DFT results

We ran r2SCAN+U on tetragonal CeCu2O4 [I4_1/a, No. 88] and found that its bulk modulus B is 174 GPa. When cubic ZrAuAl [F-43m, No. 216] is calculated with r2SCAN meta-GGA, the shear modulus of elasticity is 60 GPa and the Young's modulus E is 156 GPa.